* SiH2SiH2 on the Si-terminated (021) facet of TiSi2 in the C49 structure (axis convention a < c < b): rev-vdW-DF2 minimum Si-Si bond length between adsorbate and surface 2.31 Å, d(Si_ads–Ti_surf), shortest 2.86 Å, d(H_ads–Ti_surf), shortest 1.99 Å, longest Si-H bond length in the adsorbate 1.57 Å, Si–Si bond distance in the adsorbate 2.36 Å
* SiClI2 adsorbed on Si-terminated ZrSi2(021) (axes c < a < b): rev-vdW-DF2 minimum Si-Si bond length between adsorbate and surface 2.30 Å, d(I_ads–Zr_surf), shortest 3.35 Å, length of the Cl–Si bond in the adsorbed state 2.07 Å, longest Si-I bond length in the adsorbate 2.55 Å